With r²SCAN, we obtain for Sc6MoO12 (R-3) a r2SCAN high-frequency relative permittivity of 5.13.
Calculations on karrooite (MgTi2O5) (Cmcm) with r²SCAN yield a r2SCAN high-frequency relative permittivity of 4.67.
With r²SCAN, we obtain for monoclinic CaY2Te4 (calcium yttrium telluride) (P2/m) a r2SCAN high-frequency relative permittivity of 7.14.
Calculations on orthorhombic zinc silicon nitride (Pna2_1) with r²SCAN yield a r2SCAN high-frequency relative permittivity of 4.78.